Formula; Symmetry; Case; Theory; Remark; Structural energy difference ΔE relative to the bcc phase [meV/atom]
hcp K; P63/mmc; -; PBEsol; doubtful; -7.43
Na; C2/m; -; MACE-MPA-0 (machine-learned potential); -; -1.61
hexagonal close-packed Ta; -; -; PET-OMAD-S (machine-learned potential); -; 269.2
hcp Nb; P63/mmc; -; LDA; doubtful: it includes the strain energy of another functional's geometry; 320.9
fcc Co; -; relaxed from fcc; PET-OMat-S (machine-learned potential); -; -84.61
Ti; P6/mmm, #191; -; SevenNet-l3i5 (machine-learned potential); -; -5.81
hcp Cr; P63/mmc; -; PET-OMat-S (machine-learned potential); -; 418.8
In; R-3m, #166; -; PBE; -; -8.15
bcc Mo; -; Fmmm input geometry; spline MEAM (force field); -; 0.00
hcp Fe; P63/mmc, #194; -; LDA; doubtful; -184.4
Yb; Fm-3m, #225; -; PBEsol; doubtful: it includes the strain energy of another functional's geometry; 32.02
hcp Cu; -; -; GFN1-xTB (tight binding); -; -19.67